First-principles data

With r2SCAN meta-GGA, we obtain for Hf8Zn2C3N3 [P-3m1] a calculated band-gap energy of 0.00 eV.